Task: estimate the DFT-r2SCAN result for Cu (Fm-3m) (in uniaxial strain normal to (100), lateral lattice held).
Answer: stiffness of the softest long-wavelength acoustic wave (at 12% tensile strain) 2.1 GPa and stiffness of the softest long-wavelength acoustic wave (at 15% tensile strain) -1.5 GPa

Q: What does ωB97M-V//ωB97X-D3(BJ) give for gaseous Ru(NH3)⁻ (in loosely held pieces, anion of: ammineruthenium)?
A: The ground-state spin multiplicity is 4.

Q: What does rev-vdW-DF2 give for Al(CH3)3 adsorbed on Al/Ir-terminated IrAl(110) (remark: a bond is so stretched that an adsorbate may be little more than its pieces; some starts fell apart, so it may be short-lived)?
A: The shortest bond from adsorbate Al to surface Ir is 2.52 Å, the shortest bond from adsorbate Al to surface Al is 3.07 Å, the shortest bond from adsorbate C to surface Ir is 2.20 Å and the Al-C bond length within the adsorbate is 1.99 Å.

Task: estimate the r2SCAN ΔSCF on r2SCAN+rVV10 geometries result for a C atom (in a molecule with no bond to the surface; bonded to H and 2 C) of intact adsorbed 2,2,6,6-tetramethyl-3,5-heptanedione (enol) on (101) surface of α-cristobalite SiO2 with a single-silanol density of 4.9 nm⁻² (surface coverage 0.61 nm⁻²) (remark: not checked against measurements).
Answer: core-level C 1s binding-energy shift (relative to C bonded to H and 2 C in gaseous Hthd) 0.48 eV, initial-state part of the C 1s shift (relative to C bonded to H and 2 C in gaseous Hthd) 1.03 eV and final-state (screening) part of the C 1s shift (relative to C bonded to H and 2 C in gaseous Hthd) -0.55 eV

Task: estimate the r2SCAN molecular dynamics result for one impact of a neutral 50 eV Ar atom on fluorinated monoclinic HfO2(-111), with 18.3 F per nm² (incident along the normal, on a line that passes 1.14 Å from F 1.0 Å above the top and 1.30 Å from Hf 0.5 Å below the top, slab at 0 K, depths below the host's highest atom, negative above it) (remark: one trajectory, not a mean).
Answer: depth of the projectile (at 0.6 fs) -4.04 Å, depth of the projectile (at 4.6 fs) -3.41 Å, depth of the projectile (at 8.7 fs) -2.78 Å, depth of the projectile (at 12.9 fs) -2.15 Å, depth of the projectile (at 17.4 fs) -1.53 Å and depth of the projectile (at 22.4 fs) -0.93 Å

Task: estimate the optB86b-vdW result for monolayer BN on a polar monolayer of CuInP2Se6 (√7×√7 on 1×1 cells, rotated by 19°, the polar layer strained to fit, the polar layer's dipole towards BN, which lies on its side with the Cu) (remark: not checked against measurements).
Answer: valence band maximum relative to the vacuum above -5.582 eV and conduction band minimum relative to the vacuum above -4.804 eV

Q: What does DD-PBE0 on HSE06 geometries give for interstitial N in cubic BN (charge +1, spin 1, about D2d symmetry, nucleus: B with 4 N at 1.54 to 1.57 Å, 3.6 Å from the atom with the most spin, mean of 8 alike)?
A: The isotropic ¹¹B hyperfine coupling a is 2.84 MHz, the axial ¹¹B hyperfine coupling b (A∥ = a + 2b) is 0.74 MHz, the quadrupole coupling eQVzz/h of ¹¹B is -0.21 MHz and the net spin on the atom (in its Voronoi cell) is 0.008 electrons.

Task: estimate the rev-vdW-DF2//r2SCAN+rVV10 result for the reaction N-H* + MoCl5 → N-MoCl4* + HCl at a full inhibitor layer of trichloro(propyl)silane (bound by Si(nPr)Cl3 + H* → SiC3H7Cl2* + HCl; 2.6 per nm²), less one molecule per cell, on amorphous Si3N4 with 4.3×10¹⁴ cm⁻² NH2 and 4.3×10¹⁴ cm⁻² NH (in-plane cell area 1.16 nm²) (remark: not checked against measurements; from a constrained structure, not a true saddle; its edge-sharing tetrahedra may be unusually reactive; one patch of a glass that a learned potential made; the slab has a lower form).
Answer: transition-state energy (relative to the separated reactants) 0.58 eV, activation barrier (from the adsorbed state) 1.12 eV and shift of the transition-state energy by the inhibitor (inhibited less uninhibited surface, each at its best site) 1.42 eV

Task: estimate the ωB97X-D3(BJ) result for gaseous VO2⁺ (singlet, cation of: vanadium dioxide).
Answer: V-O distance (center to ligand) 1.531 Å and O-V-O angle 106 degrees

Q: What does ωB97M-V//ωB97X-D3(BJ) give for gaseous B(SMe)3 (name: tris(methanethiolato)borane) (remark: not checked against measurements)?
A: The vertical ionization energy is 8.79 eV and the adiabatic ionization energy is 8.67 eV.

Task: estimate the LAK with a full core hole on r2SCAN geometries result for an O atom (neighbours Zn at 2.00 Å (which has 4 O), Zn at 2.06 Å (5 O), In at 2.12 Å (6 O), In at 2.36 Å (6 O)) in amorphous indium-zinc oxide (1:1 In:Zn) (pristine structure from quench run 1, 1 eV line broadening, absolute energy scale set by the measured peak of ZnO) (remark: not checked against measurements; a learned potential made the glass).
Answer: peak cross-section of the O K-edge absorption (1st of 3 peaks) 1.23 Mb, peak cross-section of the O K-edge absorption (2nd of 3 peaks) 0.81 Mb and peak cross-section of the O K-edge absorption (3rd of 3 peaks) 0.38 Mb

Task: estimate the RPBE//r2SCAN+rVV10 result for the removal of one surface atom as ZrCl4(g) on initially clean m-ZrO2(-111) after O → 2 Cl exchange at 1.5 O sites per nm² (1.33 nm² slab cell) (remark: not checked against measurements; an upper bound).
Answer: removal energy (at the easiest site found, with any ligands taken from the surface) 4.37 eV

Q: What does r2SCAN + Boltzmann transport give for fcc Ir(110) with 8.0 nm⁻² of O, randomly deposited and then annealed (mean over 2 configurations, 125 Å² surface unit cell) (remark: this method missed its lab check)?
A: The diffuseness 1 - p of electron scattering (share of drift momentum lost, 0 if specular) is 0.574, the added resistivity times thickness per surface of a thick film (averaged over current directions) is 4.01 μΩ cm nm, the added resistivity times thickness per surface of a thick film (current along [1-10]) is 3.02 μΩ cm nm and the added resistivity times thickness per surface of a thick film (current along [001]) is 5.00 μΩ cm nm.

Q: What does DFT-r2SCAN give for an O atom (bonded to 3 Ga; 2.63 Å from the defect) at an O vacancy holding two H (charge 0; as two H on metals; the missing O was bonded to 1 In and 2 Ga; nearest metals Ga at 1.8 Å, In at 2.1 Å, Ga at 2.5 Å, Zn at 3.3 Å and Ga at 3.4 Å) in amorphous In-Ga-Zn oxide (In:Ga:Zn = 2:3:1) (remark: such values missed their lab check; a learned potential made the glass)?
A: The quadrupole coupling C_Q of ¹⁷O is 4.27 MHz and the field-gradient asymmetry η is 0.55.

Task: estimate the r2SCAN+rVV10 result for a Si atom (bonded to 3 Cl and Si) of intact adsorbed Si2Cl6 on amorphous InGaZnO4 with 6.9 OH groups/nm² (surface coverage 0.86 nm⁻²) (remark: one small patch, and a learned potential made the glass; the surface is metastable, as it has a lower form; at best metastable, as a reacted form is lower; a bond of the surface opens).
Answer: shortest bond length Si-Cl 2.05 Å, longest bond length Si-Cl 2.22 Å, bond length Si-Si 2.40 Å and height above the adsorbate-free surface's top heavy atom 1.7 Å

Q: What does r2SCAN+rVV10 give for the reaction SiMe2(C2H4CF3)(NMe2) → SiMe2(C2H4CF3)* + NMe2* (SiMe2(C2H4CF3)(NMe2) = (dimethylamino)dimethyl(3,3,3-trifluoropropyl)silane) on bare Ru(0001) slab (in-plane cell area 1.01 nm²) (remark: not checked against measurements)?
A: The reaction energy (from the separated reactants to the adsorbed products, with the surface annealed) is -2.33 eV.